DFT results

Within rev-vdW-DF2, the transfer of one chlorine atom from adsorbed MoO2(NH2)Cl to the Mo/N-terminated β-Mo2N(001) surface to leave adsorbed MoO2(NH2) (remark: the program warned about an electronic state) is found to have a r(Mo···Cl) of the scissile bond in the transition structure of 3.40 Å, a ν‡ (magnitude of the imaginary frequency, fixed slab) of 79 cm-1, a total net Bader charge of the adsorbed species in the TS geometry of -1.54 e and a change in forward activation energy on including zero-point energy of -0.02 eV.
the dissociation of adsorbed MoCl4 into adsorbed MoCl3 and Cl on H-precovered Mo(110) (5.3 H atoms per nm²) (1.12 nm² cell) was studied in rev-vdW-DF2 (remark: the barrier may be too low, as DFT didn't follow the whole path), where its r(Mo···Cl) of the scissile bond in the transition structure equals 3.27 Å, its ν‡ (magnitude of the imaginary frequency, fixed slab) equals 106 cm-1, its total net Bader charge of the adsorbed species in the TS geometry equals -1.69 e and its change in forward activation energy on including zero-point energy equals -0.01 eV.
the reaction MoCl4* + SiCl3* → MoCl3* + SiCl4* on the Si-terminated Mo3Si(110) surface was studied in rev-vdW-DF2 (remark: further bonds break past the saddle), where its r(Mo···Cl) of the scissile bond in the transition structure equals 2.57 Å, its Cl···Si distance in the TS geometry (bond making) equals 2.58 Å, its ν‡ (magnitude of the imaginary frequency, fixed slab) equals 156 cm-1, its total net Bader charge of the adsorbed species in the TS geometry equals -1.77 e and its change in forward activation energy on including zero-point energy equals -0.02 eV.
Within rev-vdW-DF2, the reaction MoCl2* + H* → MoCl* + HCl* on Si-terminated hexagonal MoSi2(10-11) (remark: the saddle is only one stage's, and another may be higher; the path may not begin at the reactant's pose; DFT didn't follow the whole path) is found to have a r(Mo···Cl) of the scissile bond in the transition structure of 2.67 Å, a Cl···H distance in the TS geometry (bond making) of 1.51 Å, a ν‡ (magnitude of the imaginary frequency, fixed slab) of 472 cm-1, a total net Bader charge of the adsorbed species in the TS geometry of -0.19 e and a change in forward activation energy on including zero-point energy of -0.09 eV.